We ran rev-vdW-DF2 with HSE06 band edges on Sn substituting for Ca in cubic calcium difluoride (Fm-3m) (with the pure elements as reservoirs) (remark: not checked against measurements) and found that its ΔHf (EF = E_VBM + Eg/2) is 5.56 eV and its stable charge state q at midgap EF is 0.00 e.

We ran HSE06 on Ru in an interstitial position in zinc blende GeSi (with the pure elements as reservoirs) (remark: a lower state may be missing; a hybrid suits this metal reservoir poorly; not checked against measurements) and found that its ΔHf (EF = E_VBM + Eg/2) is 1.69 eV, its stable charge state q at midgap EF is 0.00 e, its energy of formation for net charge +1 with the electron chemical potential at the VBM is 1.67 eV and its energy of formation for net charge 0 with the electron chemical potential at the VBM is 1.69 eV.